Computed values

At the r²SCAN level, an O vacancy near the interface of SiO2 on the polar faces of GaN (3.0 Å into the amorphous SiO2 from interface 1, the Ga face, (0001), of GaN against SiO2, total charge 0, reaction: among the atoms of Si-Si + HF, a step that breaks Ga-F, Si-Si and O-H and forms Ga-H, Si-F and Si-F) (remark: one path at one site in one model; not checked against measurements) shows a formation energy of the initial state from the neutral site and gas-phase HF of -1.20 eV and a final-state energy, EFS, with the bare neutral site and HF in the gas phase as the energy zero of -2.40 eV.